Computed values

Compound & Symmetry & Case & Method & Remark & Result \\
\hline
cubic GaAs (gallium(III) arsenide) & F$\bar{4}$3m, cubic & substitutional Cd on the Ga site at the (111) intrinsic stacking fault, charge state -1, relative to its bulk site on the lower-energy side of the polar fault & PBEsol on rescaled r2SCAN geometries (VASP) & not checked against measurements; uncertain by about 0.005 eV from the potential step across the fault & site energy (0.4 Å from the fault's middle towards the cation face, in hexagonal stacking) -0.021 eV; site energy (2.9 Å from the fault's middle towards the anion face, in hexagonal stacking) -0.016 eV \\
hexagonal SiC (silicon carbide) & P6$_{3}$mc, hexagonal & Ge_C at the (0001) double Shockley stacking fault (2SSF) of type (6,2), polytype: 4H, Zhdanov order: towards the Si face, charge: 0, reference: same defect at the cubic site in bulk & HSE06 on r2SCAN geometries (VASP) & not checked against measurements & site energy (0.9 Å from the fault's middle towards the cation face, in cubic stacking) 0.020 eV; site energy (1.6 Å from the fault's middle towards the anion face, in cubic stacking) 0.020 eV; site energy (4.1 Å from the fault's middle towards the anion face, in cubic stacking) 0.010 eV \\
hexagonal Si (silicon) & P6$_{3}$/mmc, hexagonal & Ga-on-Si substitutional defect at the (0001)-plane I3 (T2) SF, charge state -1, relative to its bulk site & PBEsol on rescaled r2SCAN geometries (VASP) & not checked against measurements & site energy (1.2 Å from the fault's middle, in hexagonal stacking) 0.006 eV; site energy (2.0 Å from the fault's middle, in cubic stacking) 0.025 eV; site energy (5.1 Å from the fault's middle, in hexagonal stacking) 0.005 eV \\
cubic Ge (germanium) & Fd$\bar{3}$m, cubic & O interstitial at the (111) ISF, charge state 0, relative to its most stable bulk site & r2SCAN (VASP) & not checked against measurements & site energy (0.1 Å from the fault's middle, beside 2 Ge) -0.103 eV; site energy (1.7 Å from the fault's middle, beside 2 Ge) -0.061 eV; site energy (3.0 Å from the fault's middle, beside 2 Ge) -0.051 eV \\